Computed values

a-GeSe2, reaction Ge-Se + H2 → Ge-H + H-Se of one molecule with one Ge-Se bond, at one 2.53 Å bond picked for a low transition state, with the attacked Ge bonded to 3 Se, and the leaving Se to 2 Ge at an angle of 89° to the bond, with the molecule beside it, before it reacts / r2SCAN+rVV10 (remark: a learned potential made the glass) / attacked-Ge Bader charge 0.69 e / partial charge (Bader) on the leaving Se -0.55 e / q_Bader(attacking H of the molecule) -0.04 e / Bader charge of the transferred hydrogen 0.01 e
diamond cubic Si (Fd-3m), Bi on Si's site next to Se on Si's site, charge 0, spin 1/2, about C3v symmetry, nucleus: Si with 4 Si at 2.36 to 2.37 Å, 5.81 Å from the atom with the most spin, mean of 6 alike / PBEsol on HSE06 geometries (remark: probably depends on the cell's size; the isotropic part lacks core polarization) / ²⁹Si isotropic hyperfine coupling constant -19.9 MHz / A_dip(²⁹Si) (A∥ = A_iso + 2A_dip) -0.33 MHz